rhombohedral Li2NbVF6 (space group #146) was studied in GGA-PBEsol (remark: doubtful: the cell and its end members may not have kept one structure), where its mixing enthalpy with respect to R3c LiVF3 and R3c LiNbF3 equals 107.1 meV per atom.